First-principles data

When the band of the Si-O stretch of OH bonded to Si (mixed with the motion of the slab's own bonds; bend of OH bonded to Si; the higher in wavenumber of 2 such; one mode per cell) at the reacting site after the step O-H* + O-Si(nPr)Cl2* → (O)2Si(nPr)Cl* + HCl (earlier: Si(nPr)Cl3 binds at O-H and loses Cl as HCl) on SiO2 (amorphous, surface OH: 4.1 nm⁻²) (1.5 nm² cell) is calculated with DFT-PBEsol (remark: not checked against measurements; one small patch, and a learned potential made the glass; the product may have lower forms; rough, from few k-points), the infrared intensity per cell, sum of the two in-plane polarizations is 400 km/mol.